Computed values

Formula & Space group & Method & Calculated least direct gap by G0W0 with spin-orbit coupling [eV] & Calculated excess of the least direct gap over the band gap by G0W0 with spin-orbit coupling [eV] \\
\hline
HgRh₂S₄ & Fd3̄m, no. 227 & G0W0 from r²SCAN (with r²SCAN's spin-orbit coupling added) & 1.35 & 0.04 \\
Li₂TaNbO₆ & R3, no. 146 & G0W0 from r²SCAN (with r²SCAN's spin-orbit coupling added) & 5.50 & 0.07 \\
SrGaAlTe₄ & P4/nbm, no. 125 & G0W0 from r²SCAN (with r²SCAN's spin-orbit coupling added) & 1.81 & 0.00 \\
Rb₃TlAu₆Se₅ & P31m, no. 157 & G0W0 from r²SCAN (with r²SCAN's spin-orbit coupling added) & 3.33 & 0.08 \\
BiCd₂VO₆ & Cmc2₁, no. 36 & G0W0 from r²SCAN (with r²SCAN's spin-orbit coupling added) & 3.91 & 0.02 \\
ZnGa₂SnP₄ & I4̄2m, no. 121 & G0W0 from r²SCAN (with r²SCAN's spin-orbit coupling added) & 2.14 & 0.00 \\
CaInBr₃ & Cmcm, no. 63 & G0W0 from r²SCAN (with r²SCAN's spin-orbit coupling added) & 5.19 & 0.28 \\
PbIn₂S₄ & Pnma, no. 62 & G0W0 from r²SCAN (with r²SCAN's spin-orbit coupling added) & 2.46 & 0.29 \\
AgZnGaS3 & Cm & G0W0 from r²SCAN (with r²SCAN's spin-orbit coupling added) & 2.14 & 0.04 \\
Pb₂WO₅ & C2/m, no. 12 & G0W0 from r²SCAN (with r²SCAN's spin-orbit coupling added) & 4.75 & 0.32 \\
Cs₂CaBr₄ & I4/mmm, no. 139 & G0W0 from r²SCAN (with r²SCAN's spin-orbit coupling added) & 7.19 & 0.00 \\
CdZnTe₂ & I4̄2d, no. 122 & G0W0 from r²SCAN (with r²SCAN's spin-orbit coupling added) & 1.79 & 0.00 \\
BaZn₂O₃ & I4/mmm, no. 139 & G0W0 from r²SCAN (with r²SCAN's spin-orbit coupling added) & 4.06 & 0.88 \\
Ag4Bi2O5 & Pnna & G0W0 from r²SCAN (with r²SCAN's spin-orbit coupling added) & 2.73 & 0.03 \\
Ca₃AlN₃ & P2₁/c, no. 14 & G0W0 from r²SCAN & 4.14 & 0.14 \\
Tl₂HgSnTe₄ & I4̄2m, no. 121 & G0W0 from r²SCAN (with r²SCAN's spin-orbit coupling added) & 0.89 & 0.34 \\